DFT results

According to r²SCAN+rVV10, C₂H₃BF₄LiN (No. 14) has an E_f of -1.6 eV atom⁻¹.

According to r²SCAN+rVV10, a random alloy of Bi2Te0.733Se2.267 (R-3m) has an E_f of -0.4 eV atom⁻¹.

According to r²SCAN+U, a random alloy of YV0.25Cr0.75O3 (Pnma) has an E_f of -3.2 eV atom⁻¹.

At the r²SCAN+rVV10 level, TlRuO3 (R-3) shows an E_f of -1.1 eV atom⁻¹.

At the r²SCAN level, Mg₂Pt₅Ga (No. 55) shows an E_f of -0.8 eV atom⁻¹.

At the r²SCAN+rVV10 level, KHg₂RuBr₈ (No. 2) shows an E_f of -0.7 eV atom⁻¹.

At the r²SCAN level, a random mixed crystal of Nb₀.₇₇₈Ta₀.₂₂₂Si₂ (No. 180) shows an E_f of -0.5 eV atom⁻¹.

According to r²SCAN+rVV10, InSb₂Te₄ (No. 166) has an E_f of -0.2 eV atom⁻¹.

At the r²SCAN+rVV10 level, a random alloy of Pb0.733In0.267Te (Fm-3m) shows an E_f of -0.4 eV atom⁻¹.

According to r²SCAN, a random mixed crystal of Dy₀.₈₃₃Y₂.₁₆₇Co₂Ge₄ (No. 12) has an E_f of -0.7 eV atom⁻¹.

According to r²SCAN, Pd₃Te₂ (No. 155) has an E_f of -0.4 eV atom⁻¹.

According to r²SCAN+rVV10, Ag₃SbTe₄ (No. 12) has an E_f of -0.1 eV atom⁻¹.

According to r²SCAN, NbRuSi (No. 46) has an E_f of -0.7 eV atom⁻¹.

At the r²SCAN level, a random mixed crystal of V₀.₂₃₈Mo₀.₇₆₂Si₂ (No. 180) shows an E_f of -0.4 eV atom⁻¹.

At the r²SCAN+rVV10 level, a random mixed crystal of BaAgP₀.₂₆₇Bi₀.₇₃₃ (No. 194) shows an E_f of -0.8 eV atom⁻¹.

According to r²SCAN+rVV10, a random alloy of Bi1.917Ir0.083Te3 (R-3m) has an E_f of -0.3 eV atom⁻¹.